First-principles data

compound, space group, functional, modulus of rigidity (G) [GPa], Young's modulus [GPa], ν, ρ_calc [g/cm^3], B [GPa], AU
NbRu2Zn, P4/mmm, DFT-r2SCAN, 98.9, 260, 0.31, 10.3, 231, 0.13
Na2Sn(BO3)2, R-3, DFT-r2SCAN, 50.5, 129, 0.27, 3.96, 90.9, 2.0
Cs2KCo(CN)6, P21/c, DFT-r2SCAN, 6.0, 16.0, 0.35, 2.52, 17.1, 0.76
Sc4Mn3Al16, P4/mmm, DFT-r2SCAN, 53.8, 134, 0.25, 3.29, 88.8, 0.19
Ti3Fe2Cu, P4/mmm, DFT-r2SCAN, 60.5, 156, 0.29, 6.45, 126, 0.03
Ge3Si2O(PO4)6, P-31c, DFT-r2SCAN, 59.9, 144, 0.20, 3.14, 78.4, 0.19
AgAsS2O8, R-3, DFT-r2SCAN, 22.1, 56.9, 0.29, 4.24, 40.6, 0.82
YZr3N4, Pm-3m, DFT-r2SCAN, 161, 395, 0.22, 6.90, 238, 0.12
Fe4Ti2O9, P-1, r2SCAN+U, 71.8, 192, 0.33, 4.91, 191, 0.28
MoMnPt6, P4/mmm, DFT-r2SCAN, 104, 274, 0.32, 18.1, 250, 0.36
Ti3MnCo4, R-3m, DFT-r2SCAN, 98.0, 245, 0.25, 6.97, 164, 0.05
YMgTiS4, Imma, DFT-r2SCAN, 27.5, 73.2, 0.33, 3.08, 71.5, 0.45